DFT results

compound & symmetry & case & method & result \\
\hline
CuFeBr2I2 & P1 & -1% biaxial strain in the (010) plane & r²SCAN+rVV10 & largest atomic spin magnetic moment 3.710 μ_B; strain energy E$_{s}$ 0.607 meV/atom; average in-plane normal stress (+ tensile, − compressive) -0.308 GPa \\
NaCl & R3m & - & PBEsol+D3 & directionally averaged hole effective mass (harmonic mean) 2.165 m0 \\